Calculated properties

compound; symmetry; system; method; remark; result
Ta2AlC; P63/mmc; Ni migration by the interstitial mechanism; r2SCAN; -; "magnetic moment of Ni (at the transition state) 0 μB; relaxation volume (at the transition state) 8.6 Å³; shortest Ni-Al distance (at the transition state) 2.19 Å; shortest Ni-Ta distance (at the transition state) 2.48 Å"
monolayer WSe2 on a polar monolayer of α-In2Se3-type Ga2Se3; -; 2×2 on √3×√3 cells, rotated by 30°, the polar layer strained to fit, as the polar layer's dipole switches from away from WSe2 to toward it; optB86b-vdW; "not checked against measurements; sensitive to the choice of valence shells"; change in energy 1.08 meV/Å²
amorphous Ga-Zn oxide (Ga:Zn = 1:1); -; "Ga atom (bonded to 4 O; 3.60 Å from the defect) at interstitial H (charge +1; as a hydroxyl; nearest metals Ga at 2.4 Å, Zn at 2.4 Å, Ga at 3.0 Å, Zn at 3.1 Å and Zn at 3.5 Å)"; r2SCAN; "not checked against measurements; a learned potential made the glass; without the cell's charged background, about 0.2 eV higher per unit of positive charge; with the core hole its sign may differ"; "initial-state Ga 1s binding-energy shift (relative to its element's mean in the defect-free film) -0.23 eV; initial-state Ga 1s binding-energy shift (relative to the same atom without the defect) 0.01 eV"
bare Au(111) following fluorine adsorption, 20.6 × 10¹⁴ cm⁻² F added; -; reaction F(g) → F(surface), 0.87 nm² surface cell; rev-vdW-DF2//r²SCAN+rVV10; "r2SCAN+rVV10 missed its lab check; a rebuilt layer, which a real surface needn't reach"; mean reaction energy (from zero up to this coverage) -2.70 eV
reaction EtCpH* → (EtCp)* + H* on Ni/Si-terminated NiSi(111) precovered with 1.9 (EtCp) per nm²; -; 1.54 nm² cell, EtCpH: 1-ethylcyclopentadiene; r²SCAN+rVV10//rev-vdW-DF2; "the same calculation in rev-vdW-DF2 missed its lab check on clean surfaces' barriers; any barrier to entering the layer is left out"; energy of the transition state relative to the gas-phase reactant -1.42 eV
Y_W in a-WSi2; -; averaged over sites; PBEsol on r²SCAN geometries; "not checked against measurements; a learned potential made the glass; sites were chosen for an easy hop of the host's atom"; barrier to hop into a neighbouring W vacancy 0.46 eV
monoclinic HfO2; P21/c, monoclinic; (V_{Hf}–Nb_{Hf}) defect complex, defect charge of -3; r2SCAN; such values missed their lab check; "initial-state O 1s binding-energy shift from the perfect crystal (one atom 1.3 Å from the defect's centre) -0.39 eV; initial-state O 1s binding-energy shift from the perfect crystal (one atom 1.4 Å from the defect's centre) -0.12 eV; initial-state O 1s binding-energy shift from the perfect crystal (one atom 2.5 Å from the defect's centre, the lower in value of 2 sorts there) -1.49 eV; initial-state O 1s binding-energy shift from the perfect crystal (one atom 2.5 Å from the defect's centre, the higher in value of 2 sorts there) -0.03 eV; initial-state O 1s binding-energy shift from the perfect crystal (one atom 2.7 Å from the defect's centre) -0.51 eV; initial-state O 1s binding-energy shift from the perfect crystal (one atom 2.8 Å from the defect's centre) -1.12 eV"
zircon-type HfSiO4; -; (V_{O}–La_{Hf}) defect complex, charge 0, spin 1/2, about Cs symmetry, nucleus: La with 7 O at 2.30 to 2.46 Å, part of the defect, 3.57 Å from the atom with the most spin; PBEsol on HSE06 geometries; "this charge is never the stable one; the isotropic part lacks core polarization"; "isotropic ¹³⁹La hyperfine coupling a 113 MHz; axial ¹³⁹La hyperfine coupling b (A∥ = a + 2b) 29.1 MHz"